- Cr6GeSn (P-3m1, No. 164), 2/2 SL: optB86b-vdW E_form 0.18 eV atom⁻¹
- monoclinic Cu2S3Si: PBEsol E_form -0.50 eV atom⁻¹
- HfTiZr2Ta4Ge4 (P4mm), 2 + 2 superlattice: r²SCAN E_form -0.64 eV atom⁻¹
- AlAu2 (Pnma, No. 62): LDA (remark: doubtful: it includes the strain energy of another functional's geometry) E_form -0.39 eV atom⁻¹ [experiment: AlAu2 (γ): formation enthalpy -104.7 kJ/mol]